First-principles data

Within GGA-PBEsol, Mo1 Ta7 [I4/mmm, no. 139] ((001) plane strained biaxially by +1.5%) is found to have a volume of 17.5 Å³ per atom.

Within r²SCAN+D3(BJ), C18H12Br4 [P-1, no. 2] ((001) plane strained biaxially by +1.2%) (remark: doubtful) is found to have a hole mass (harmonic mean over directions) of 0.592 m_e.